DFT (r2SCAN) predicts that tetragonal CrPd$_{8}$ in I4/mmm, #139 has a magnetic moment of 0.00 μB per atom. r2SCAN+rVV10 predicts that tetragonal SrMnC in P4/nmm, #129 has a magnetic moment of 0.00 μB per atom. r2SCAN+rVV10 predicts that monoclinic Li$_{2}$CeYTe$_{4}$ in P2/m, #10 has a magnetic moment of 0.00 μB per atom. DFT (r2SCAN) predicts that trigonal NaCuMgF$_{6}$ in P312, #149 has a magnetic moment of 0.00 μB per atom. DFT (r2SCAN) predicts that monoclinic Sc$_{4}$FeAu in C2/c, #15 has a magnetic moment of 0.00 μB per atom. r2SCAN+U gives TlPbUCl6 in P-31c a magnetic moment of 0.33 μB per atom. r2SCAN+U gives monoclinic SrCoP$_{2}$O$_{7}$ in P2$_{1}$/c, #14 a magnetic moment of 0.00 μB per atom. DFT (r2SCAN) predicts that orthorhombic Hf$_{2}$ZrCoIr$_{2}$Al$_{3}$ in Amm2, #38 has a magnetic moment of 0.09 μB per atom. DFT (r2SCAN) gives monoclinic CuMgPuSe$_{3}$ in P2$_{1}$/m, #11 a magnetic moment of 0.83 μB per atom. r2SCAN+U predicts that U3O8 in Cmcm has a magnetic moment of 0.00 μB per atom. DFT (r2SCAN) gives monoclinic BaRu$_{3}$O$_{9}$ in P2$_{1}$/m, #11 a magnetic moment of 0.00 μB per atom. DFT (r2SCAN) gives LiUAsN in P4/nmm a magnetic moment of 0.25 μB per atom. DFT (r2SCAN) gives orthorhombic Sc$_{6}$Mg$_{2}$Co in Amm2, #38 a magnetic moment of 0.18 μB per atom. DFT (r2SCAN) predicts that orthorhombic Co$_{5}$RhAl$_{6}$ in Cmmm, #65 has a magnetic moment of 0.00 μB per atom. r2SCAN+U predicts that trigonal CaMnSbO$_{6}$ in P$\bar{3}$1c, #163 has a magnetic moment of 0.22 μB per atom. DFT (r2SCAN) predicts that hexagonal Ba$_{5}$Ga$_{6}$ in P6$_{3}$/mcm, #193 has a magnetic moment of 0.18 μB per atom. DFT (r2SCAN) gives Ra2CaRuO6 in Fm-3m a magnetic moment of 0.00 μB per atom. r2SCAN+U predicts that CoRh2IrO8 in P2/m has a magnetic moment of 0.04 μB per atom. DFT (r2SCAN) predicts that tetragonal Cu$_{2}$RuGa in P4/mmm, #123 has a magnetic moment of 0.21 μB per atom. DFT (r2SCAN) predicts that hexagonal Co$_{6}$RhIr in P$\bar{6}$m2, #187 has a magnetic moment of 1.61 μB per atom. DFT (r2SCAN) gives orthorhombic Y$_{3}$Ni$_{2}$ in Cmmm, #65 a magnetic moment of 0.12 μB per atom. r2SCAN+U predicts that triclinic KCeCu$_{2}$Cl$_{8}$ in P$\bar{1}$, #2 has a magnetic moment of 0.00 μB per atom. DFT (r2SCAN) predicts that Ba2CuOsO6 in I4/mmm has a magnetic moment of 0.26 μB per atom. DFT (r2SCAN) gives tetragonal Rh$_{2}$CuZn in P4/mmm, #123 a magnetic moment of 0.24 μB per atom.